{"compound": "orthorhombic SnGe5Si2", "space_group": "Cmm2, no. 35", "system": "+1.5% biaxial strain in the (001) plane", "method": "r2SCAN", "frequency of the lowest Γ-point optical mode (negative values denote imaginary frequencies) [1/cm]": 75.21}
{"compound": "orthorhombic Ta2AsP", "space_group": "Pmc2_1, no. 26", "system": "on the lattice of Mo2AsP", "method": "PBEsol", "near-Fermi-level density of states (DOS, window half-width ≈ 0.2 eV) [states/eV per atom]": 0.251}